Compound  Symmetry  Method  Average distance between Ta and its 15 nearest neighbours [Å]
TaNbMn  Ima2  DFT (r2SCAN)  3.018